Calculated properties

BaLaRh2N2 [P-4m2] by r2SCAN meta-GGA => Fermi-level density of states 0.33 per eV per atom
Ti6MnGa3 [P21/m] by r2SCAN meta-GGA => Fermi-level density of states 0.50 per eV per atom
La5Pd2Au5 [C2/m] by r2SCAN meta-GGA => Fermi-level density of states 0.59 per eV per atom
Ho2CdGe2 [P4/mbm] by r2SCAN meta-GGA => Fermi-level density of states 0.28 per eV per atom
Na4AuTl [Fmmm] by r2SCAN meta-GGA => Fermi-level density of states 0.30 per eV per atom
YPt2GaAl [I-4m2] by r2SCAN meta-GGA => Fermi-level density of states 0.51 per eV per atom
RuIr5B4 [C2/m] by r2SCAN meta-GGA => Fermi-level density of states 0.29 per eV per atom
Ni8Sn2Sb [Immm] by r2SCAN meta-GGA => Fermi-level density of states 0.61 per eV per atom